r2SCAN+rVV10 run on V7W2Mo2 (C2/m), (001) surface, 5.7 Å film finished: D(E) averaged from about 0.2 eV below to about 0.2 eV above EF = 0.996 states/eV per atom